{"formula": "Al3In5P2As2Sb4", "sg": "Cm", "xc": "PBEsol", "ΔH_mix relative to In4PAsSb2 (Pm) and Al4PAsSb2 (Pm) [meV atom⁻¹]": 19.17}